Calculated properties

Calculations on GeN2OSi (space group Cc, #9) (uniaxially strained by +2% along [010], zero transverse strain) with GGA-PBEsol yield a nearest-neighbor distance averaged over all atoms of 1.701 angstrom, a shortest bond length from Ge to its first coordination sphere of 1.767 angstrom and a longest Ge–X distance (X = first-shell neighbor) of 1.842 angstrom.
With GGA-PBE, we obtain for a 2D sheet of yttrium chloride (YCl3) (strained -1.5% along both in-plane axes) a nearest-neighbor distance averaged over all atoms of 2.648 angstrom, a distance between the outermost atomic planes of 3.013 angstrom, a shortest bond length from Cl to its first coordination sphere of 2.648 angstrom and a longest Cl–X distance (X = first-shell neighbor) of 2.648 angstrom.